Computed values

Br6Cs2MnSr (#164), (10-10) face, 20.0 Å film
functional: HSE06
ionization energy: 6.15 eV

Cd5HgTe6 (#1), Mn replacing Cd (Mn_Cd) (site 4 of 5), 1 in 10
functional: MACE-MPA-0 (machine-learned potential)
substitution energy: 0.65 eV

Zn2SeTe (I-42d), (110) surface, 18.6 Å film
functional: N12-SX
calculated band gap: 2.49 eV
expt.: bulk ZnSe0.5Te0.5 (alloy, F-43m): band gap 2.3 eV

La3AuZn2 (P4/mmm), (110) surface, 10.5 Å film
functional: r²SCAN+SOC
density of states within about 0.2 eV of the Fermi level: 0.795 states/eV per atom

Ga2NTi6 (#123), Si replacing Ga (Si_Ga), 1 in 8
functional: PBEsol
density of states within about 0.4 eV of the Fermi level: 1.040 states/eV per atom

HfO8TaTiZr (#3)
functional: PBEsol
formation energy: -3.24 eV per atom

Al3As2GaSb2 (#156), (11-20) face, 10.4 Å film
functional: HSE06
calculated smallest direct gap: 1.660 eV

Hf3P (#82), (100) face, 10.6 Å film
functional: PBEsol
work function: 3.55 eV